Computed values

Zr2CBi (space group P63/mmc) | r2SCAN | unscreened intraband plasma energy: 5.45 eV | smallest principal Drude plasma energy ħω_p: 3.46 eV | lowest plasmon excitation energy: 16.99 eV | −ε′/ε″ (633 nm): 0.09 | solar absorptance at zero transmittance: 41 % | VLT (10 nm film): 30 %